Calculated properties

When the second transition state in the aqueous cleavage of the Si-H bond of Si(OSiH3)2(SiH3)-H (a cluster model of silicon's native oxide) by F⁻ (3 further explicit waters, etchant at 1 mol/L, associative path; at this point: Si-H breaks and H transfer) is calculated with ωB97M-V/SMD//B3LYP-D4, the WBI of the Si–H bond to the leaving group is 0.14, the IAO atomic charge at the Si centre is 1.52 e and the intrinsic atomic orbital (IAO) charge of the departing hydrogen is -0.32 e.
We ran ωB97M-V/SMD//B3LYP-D4 on the first intermediate in the aqueous cleavage of the Si-H bond of Si(GeH3)F2-H (a cluster model of SiGe) by OH⁻ (3 further explicit waters, etchant at 1 mol/L, associative path; at this point: adduct) and found that its WBI of the Si–H bond to the leaving group is 0.85, its IAO atomic charge at the Si centre is 1.36 e, its intrinsic atomic orbital (IAO) charge of the departing hydrogen is -0.23 e and its Wiberg bond index (WBI) for the new Si-O bond is 0.67.
When the intermediate in the aqueous cleavage of the Si-H bond of Si-H at a corner of a ten-atom cage cut from silicon and capped with H, as on a (111) face (a cluster model of silicon) by water (3 further explicit waters, in pure water, associative path; at this point: adduct) is calculated with ωB97M-V/SMD//B3LYP-D4, the WBI of the Si–H bond to the leaving group is 0.89, the IAO atomic charge at the Si centre is 0.42 e, the intrinsic atomic orbital (IAO) charge of the departing hydrogen is -0.15 e and the Wiberg bond index (WBI) for the new Si-O bond is 0.39.
When the intermediate in the aqueous cleavage of the Si-H bond of Si(SiH3)3-H (a cluster model of silicon) by water (helped by NH3) (3 further explicit waters, etchant at 1 mol/L, associative path; at this point: adduct) is calculated with ωB97M-V/SMD//B3LYP-D4, the WBI of the Si–H bond to the leaving group is 0.88, the IAO atomic charge at the Si centre is 0.38 e, the intrinsic atomic orbital (IAO) charge of the departing hydrogen is -0.16 e and the Wiberg bond index (WBI) for the new Si-O bond is 0.38.
When the intermediate in the aqueous oxidation of the Si-H bond of Si(GeH3)2(SiH3)-H (a cluster model of SiGe) by H2O2 (3 further explicit waters, etchant at 1 mol/L, multistep oxidation; at this point: adduct) is calculated with ωB97M-V/SMD//B3LYP-D4, the WBI of the Si–H bond to the leaving group is 0.90, the IAO atomic charge at the Si centre is 0.38 e, the intrinsic atomic orbital (IAO) charge of the departing hydrogen is -0.15 e and the Wiberg bond index (WBI) for the new Si-O bond is 0.33.
We ran ωB97M-V/SMD//B3LYP-D4 on the transition state in the aqueous oxidation of the Si-H bond of SiH(SiH3)2-H (a cluster model of silicon) by HOCl (3 further explicit waters, etchant at 1 mol/L, one-step oxidation; at this point: Si-O forms, H-O forms, Si-H breaks, O-Cl breaks and 2 H transfers) and found that its WBI of the Si–H bond to the leaving group is 0.60, its IAO atomic charge at the Si centre is 0.23 e, its intrinsic atomic orbital (IAO) charge of the departing hydrogen is 0.03 e and its bond order (Wiberg) of the nascent Si–O bond is 0.12.
When the first transition state in the aqueous cleavage of the Si-H bond of SiH(SiH3)2-H (a cluster model of silicon) by H2F3⁻ (3 further explicit waters, etchant at 1 mol/L, associative path; at this point: Si-F forms and 2 H transfers) is calculated with ωB97M-V/SMD//B3LYP-D4, the WBI of the Si–H bond to the leaving group is 0.92, the IAO atomic charge at the Si centre is 0.40 e, the intrinsic atomic orbital (IAO) charge of the departing hydrogen is -0.15 e and the bond order (Wiberg) of the nascent Si–F bond is 0.18.
We ran ωB97M-V/SMD//B3LYP-D4 on the first transition state in the aqueous cleavage of the Si-H bond of Si(SiH3)3-H (a cluster model of silicon) by NH3 (3 further explicit waters, etchant at 1 mol/L, direct path with no adduct; at this point: Si-N forms and Si-H breaks) and found that its WBI of the Si–H bond to the leaving group is 0.06, its IAO atomic charge at the Si centre is 0.32 e, its intrinsic atomic orbital (IAO) charge of the departing hydrogen is -0.50 e and its bond order (Wiberg) of the nascent Si–N bond is 0.67.
We ran ωB97M-V/SMD//B3LYP-D4 on the intermediate in the aqueous cleavage of the Si-H bond of SiH(SiH3)2-H (a cluster model of silicon) by water (helped by NH3) (3 further explicit waters, etchant at 1 mol/L, associative path; at this point: adduct) and found that its WBI of the Si–H bond to the leaving group is 0.90, its IAO atomic charge at the Si centre is 0.39 e, its intrinsic atomic orbital (IAO) charge of the departing hydrogen is -0.17 e and its Wiberg bond index (WBI) for the new Si-O bond is 0.33.
We ran ωB97M-V/SMD//B3LYP-D4 on the first transition state in the aqueous cleavage of the Si-H bond of Si(GeH3)(OH)2-H (a cluster model of SiGe) by HF (3 further explicit waters, etchant at 1 mol/L, associative path; at this point: Si-F forms and 2 H transfers) and found that its WBI of the Si–H bond to the leaving group is 0.86, its IAO atomic charge at the Si centre is 1.31 e, its intrinsic atomic orbital (IAO) charge of the departing hydrogen is -0.21 e and its bond order (Wiberg) of the nascent Si–F bond is 0.34.
When the first transition state in the aqueous oxidation of the Si-H bond of SiH2(GeH3)-H (a cluster model of SiGe) by HO2⁻ (3 further explicit waters, etchant at 1 mol/L, multistep oxidation; at this point: Si-O forms) is calculated with ωB97M-V/SMD//B3LYP-D4, the WBI of the Si–H bond to the leaving group is 0.95, the IAO atomic charge at the Si centre is 0.47 e, the intrinsic atomic orbital (IAO) charge of the departing hydrogen is -0.15 e and the bond order (Wiberg) of the nascent Si–O bond is 0.12.
When the second transition state in the aqueous cleavage of the Si-H bond of Si(OSiH3)2(SiH3)-H (a cluster model of silicon's native oxide) by OH⁻ (3 further explicit waters, etchant at 1 mol/L, associative path; at this point: Si-H breaks and 2 H transfers) is calculated with ωB97M-V/SMD//B3LYP-D4, the WBI of the Si–H bond to the leaving group is 0.07, the IAO atomic charge at the Si centre is 1.49 e and the intrinsic atomic orbital (IAO) charge of the departing hydrogen is -0.47 e.
When the second transition state in the aqueous cleavage of the Si-H bond of Si(OH)-H on an edge of a ten-atom cage cut from silicon and capped with H, as on a (100) face (a cluster model of silicon) by OH⁻ (3 further explicit waters, etchant at 1 mol/L, associative path; at this point: Si-H breaks and 2 H transfers) is calculated with ωB97M-V/SMD//B3LYP-D4, the WBI of the Si–H bond to the leaving group is 0.13, the IAO atomic charge at the Si centre is 1.07 e and the intrinsic atomic orbital (IAO) charge of the departing hydrogen is -0.42 e.
We ran ωB97M-V/SMD//B3LYP-D4 on the first intermediate in the aqueous cleavage of the Si-H bond of Si(OH)F2-H by HF2⁻ (3 further explicit waters, etchant at 1 mol/L, associative path; at this point: adduct) and found that its WBI of the Si–H bond to the leaving group is 0.82, its IAO atomic charge at the Si centre is 1.77 e and its intrinsic atomic orbital (IAO) charge of the departing hydrogen is -0.26 e.
We ran ωB97M-V/SMD//B3LYP-D4 on the first transition state in the aqueous cleavage of the Si-H bond of Si(SiH3)F2-H (a cluster model of silicon) by HF (3 further explicit waters, etchant at 1 mol/L, associative path; at this point: Si-F forms and H transfer) and found that its WBI of the Si–H bond to the leaving group is 0.89, its IAO atomic charge at the Si centre is 1.32 e, its intrinsic atomic orbital (IAO) charge of the departing hydrogen is -0.18 e and its bond order (Wiberg) of the nascent Si–F bond is 0.11.
When the first transition state in the aqueous cleavage of the Si-H bond of Si-H on the dimer of a nine-atom cage cut from Si(100) and capped with H (a cluster model of silicon) by water (3 further explicit waters, in pure water, associative path; at this point: Si-O forms and 2 H transfers) is calculated with ωB97M-V/SMD//B3LYP-D4, the WBI of the Si–H bond to the leaving group is 0.89, the IAO atomic charge at the Si centre is 0.38 e, the intrinsic atomic orbital (IAO) charge of the departing hydrogen is -0.14 e and the bond order (Wiberg) of the nascent Si–O bond is 0.34.
When the second transition state in the aqueous cleavage of the Si-H bond of Si(SiH3)3-H (a cluster model of silicon) by OH⁻ (3 further explicit waters, etchant at 1 mol/L, associative path; at this point: Si-H breaks and H transfer) is calculated with ωB97M-V/SMD//B3LYP-D4, the WBI of the Si–H bond to the leaving group is 0.14, the IAO atomic charge at the Si centre is 0.47 e and the intrinsic atomic orbital (IAO) charge of the departing hydrogen is -0.28 e.
We ran ωB97M-V/SMD//B3LYP-D4 on the second transition state in the aqueous cleavage of the Si-H bond of Si(SiH3)3-H (a cluster model of silicon) by HO2⁻ (keeping its O-O bond) (3 further explicit waters, etchant at 1 mol/L, associative path; at this point: Si-H breaks and H transfer) and found that its WBI of the Si–H bond to the leaving group is 0.23, its IAO atomic charge at the Si centre is 0.43 e and its intrinsic atomic orbital (IAO) charge of the departing hydrogen is -0.27 e.
We ran ωB97M-V/SMD//B3LYP-D4 on the second transition state in the aqueous oxidation of the Si-H bond of Si(OH)-H on an edge of a ten-atom cage cut from silicon and capped with H, as on a (100) face (a cluster model of silicon) by peracetic acid (3 further explicit waters, etchant at 1 mol/L, multistep oxidation; at this point: H-O forms, Si-H breaks, O-O breaks and 3 H transfers) and found that its WBI of the Si–H bond to the leaving group is 0.60, its IAO atomic charge at the Si centre is 0.83 e and its intrinsic atomic orbital (IAO) charge of the departing hydrogen is -0.16 e.
When the second intermediate in the aqueous oxidation of the Si-H bond of Si(OH)3-H by peracetic acid (3 further explicit waters, etchant at 1 mol/L, multistep oxidation; at this point: adduct) is calculated with ωB97M-V/SMD//B3LYP-D4, the WBI of the Si–H bond to the leaving group is 0.80, the IAO atomic charge at the Si centre is 1.63 e and the intrinsic atomic orbital (IAO) charge of the departing hydrogen is -0.24 e.
When the second transition state in the aqueous cleavage of the Si-H bond of Si(OSiH3)3-H (a cluster model of silicon's native oxide) by F⁻ (3 further explicit waters, etchant at 1 mol/L, associative path; at this point: Si-O forms, Si-H breaks and 2 H transfers) is calculated with ωB97M-V/SMD//B3LYP-D4, the WBI of the Si–H bond to the leaving group is 0.09, the IAO atomic charge at the Si centre is 1.95 e and the intrinsic atomic orbital (IAO) charge of the departing hydrogen is -0.36 e.
We ran ωB97M-V/SMD//B3LYP-D4 on the first intermediate in the aqueous cleavage of the Si-H bond of Si(OH)2F-H by OH⁻ (3 further explicit waters, etchant at 1 mol/L, associative path; at this point: adduct) and found that its WBI of the Si–H bond to the leaving group is 0.80, its IAO atomic charge at the Si centre is 1.68 e and its intrinsic atomic orbital (IAO) charge of the departing hydrogen is -0.27 e.
When the second transition state in the aqueous cleavage of the Si-H bond of Si(OH)F2-H by OH⁻ (3 further explicit waters, etchant at 1 mol/L, associative path; at this point: Si-H breaks) is calculated with ωB97M-V/SMD//B3LYP-D4, the WBI of the Si–H bond to the leaving group is 0.15, the IAO atomic charge at the Si centre is 1.97 e and the intrinsic atomic orbital (IAO) charge of the departing hydrogen is -0.45 e.
When the third transition state in the aqueous cleavage of the Si-H bond of Si(SiH3)(NH2)(OH)-H (a cluster model of silicon with nitrogen) by HF2⁻ (3 further explicit waters, etchant at 1 mol/L, associative path; at this point: Si-H breaks and H transfer) is calculated with ωB97M-V/SMD//B3LYP-D4, the WBI of the Si–H bond to the leaving group is 0.34, the IAO atomic charge at the Si centre is 1.46 e and the intrinsic atomic orbital (IAO) charge of the departing hydrogen is -0.28 e.
When the first transition state in the aqueous oxidation of the Si-H bond of Si(BH3⁻)(SiH3)(OH)-H (a cluster model of silicon with boron) by HO2⁻ (3 further explicit waters, etchant at 1 mol/L, multistep oxidation; at this point: Si-O forms) is calculated with ωB97M-V/SMD//B3LYP-D4 (remark: continuum solvation is poor at so high a charge), the WBI of the Si–H bond to the leaving group is 0.89, the IAO atomic charge at the Si centre is 0.79 e, the intrinsic atomic orbital (IAO) charge of the departing hydrogen is -0.19 e and the bond order (Wiberg) of the nascent Si–O bond is 0.23.
We ran ωB97M-V/SMD//B3LYP-D4 on aqueous SiH(SiH3)2-H (before any attack on the bond shown by the dash) and found that its WBI of the Si–H bond to the leaving group is 0.96, its IAO atomic charge at the Si centre is 0.20 e, its intrinsic atomic orbital (IAO) charge of the departing hydrogen is -0.11 e, its ε_HOMO is -9.796 eV and its ε_LUMO (orbital may be diffuse) is 1.121 eV.
We ran ωB97M-V/SMD//B3LYP-D4 on the first transition state in the aqueous oxidation of the Si-H bond of Si(GeH3)(SiH3)(OH)-H (a cluster model of SiGe) by H2O2 (3 further explicit waters, etchant at 1 mol/L, multistep oxidation; at this point: Si-O forms and H transfer) and found that its WBI of the Si–H bond to the leaving group is 0.78, its IAO atomic charge at the Si centre is 0.79 e, its intrinsic atomic orbital (IAO) charge of the departing hydrogen is -0.26 e and its bond order (Wiberg) of the nascent Si–O bond is 0.32.
When the first transition state in the aqueous cleavage of the Si-H bond of SiH2(GeH3)-H (a cluster model of SiGe) by HF (3 further explicit waters, etchant at 1 mol/L, associative path; at this point: Si-F forms and 2 H transfers) is calculated with ωB97M-V/SMD//B3LYP-D4, the WBI of the Si–H bond to the leaving group is 0.89, the IAO atomic charge at the Si centre is 0.69 e, the intrinsic atomic orbital (IAO) charge of the departing hydrogen is -0.20 e and the bond order (Wiberg) of the nascent Si–F bond is 0.29.
When the second transition state in the aqueous oxidation of the Si-H bond of Si(OSiH3)(SiH3)(OH)-H (a cluster model of silicon with oxygen) by H2O2 (3 further explicit waters, etchant at 1 mol/L, multistep oxidation; at this point: H-O forms, Si-H breaks, O-O breaks and H transfer) is calculated with ωB97M-V/SMD//B3LYP-D4, the WBI of the Si–H bond to the leaving group is 0.54, the IAO atomic charge at the Si centre is 1.31 e and the intrinsic atomic orbital (IAO) charge of the departing hydrogen is -0.19 e.
When the second transition state in the aqueous cleavage of the Si-H bond of SiH(GeH3)F-H (a cluster model of SiGe) by HF2⁻ (3 further explicit waters, etchant at 1 mol/L, associative path; at this point: Si-H breaks and H transfer) is calculated with ωB97M-V/SMD//B3LYP-D4, the WBI of the Si–H bond to the leaving group is 0.30, the IAO atomic charge at the Si centre is 1.22 e and the intrinsic atomic orbital (IAO) charge of the departing hydrogen is -0.27 e.
We ran ωB97M-V/SMD//B3LYP-D4 on the second transition state in the aqueous oxidation of the Si-H bond of SiF3-H by peracetic acid (3 further explicit waters, etchant at 1 mol/L, multistep oxidation; at this point: H-O forms, Si-H breaks, O-O breaks and H transfer) (remark: probably too high, as this functional overestimates saddles with a long O-O bond) and found that its WBI of the Si–H bond to the leaving group is 0.51, its IAO atomic charge at the Si centre is 1.89 e and its intrinsic atomic orbital (IAO) charge of the departing hydrogen is -0.15 e.
When the intermediate in the aqueous oxidation of the Si-H bond of Si(OH)F2-H by HO2⁻ (3 further explicit waters, etchant at 1 mol/L, multistep oxidation; at this point: adduct) is calculated with ωB97M-V/SMD//B3LYP-D4, the WBI of the Si–H bond to the leaving group is 0.79, the IAO atomic charge at the Si centre is 1.72 e and the intrinsic atomic orbital (IAO) charge of the departing hydrogen is -0.27 e.